Within optB88-vdW on rev-vdW-DF2 geometries, an ordered monolayer of the carboxylic acid C12H24O3 (R-COOH → RCOO* + H*, R = 11-hydroxyundecyl, H* on a surface anion) on bare (10-10) surface of GaN (molecules packed at 3.04 per nm², 1 to a cell) (remark: not checked against measurements) is found to have a reaction energy per molecule (from the uncoated surface and the gas, negative if favourable) of -4.80 eV.